DFT results

* GeSnO3 (Pm-3m): rSCAN lowest zone-centre optic mode frequency (negative when imaginary) -248.9 cm⁻¹
* InGaSe3 (P63/mmc): MACE-MPA-0 (machine-learned potential) lowest zone-centre optic mode frequency (negative when imaginary) -90.32 cm⁻¹
* InGaAlAs3 (P3m1): r²SCAN+D3(BJ) lowest zone-centre optic mode frequency (negative when imaginary) 46.99 cm⁻¹
* Ag4AsI (I4/mmm): PET-OMAD-S (machine-learned potential) lowest zone-centre optic mode frequency (negative when imaginary) -32.58 cm⁻¹
* MnWAl2 (P4/mmm): PET-OMat-S (machine-learned potential) lowest zone-centre optic mode frequency (negative when imaginary) 137.1 cm⁻¹
* MgAl3 (Cmmm), +3% biaxial strain in the (001) plane: PBEsol lowest zone-centre optic mode frequency (negative when imaginary) 84.59 cm⁻¹
* Ta4CrC5 (R-3m): SevenNet-l3i5 (machine-learned potential) lowest zone-centre optic mode frequency (negative when imaginary) 50.88 cm⁻¹
* Co3Ag3Sn2 (Pmm2): MACE-MPA-0 (machine-learned potential) lowest zone-centre optic mode frequency (negative when imaginary) 54.06 cm⁻¹
* BaTiO3 (Pm-3m), on the lattice of PbTiO3: PET-OMat-S (machine-learned potential) lowest zone-centre optic mode frequency (negative when imaginary) -160.4 cm⁻¹
* ScIn3C3 (P-6m2): LDA lowest zone-centre optic mode frequency (negative when imaginary) 50.44 cm⁻¹
* KZnP (P63/mmc), +2% biaxial strain in the (0001) plane: PBE lowest zone-centre optic mode frequency (negative when imaginary) 55.35 cm⁻¹
* C2Si (P3m1), -3.6% biaxial strain in the (0001) plane: non-SCC DFTB (tight binding) lowest zone-centre optic mode frequency (negative when imaginary) 256.0 cm⁻¹